First-principles data

## Hf2TaSi2, (100) film, about 14 Å thick (on the ordered crystal's own axes), with Ti for the outermost Hf
PBEsol results
net moment: 0.04 μB/atom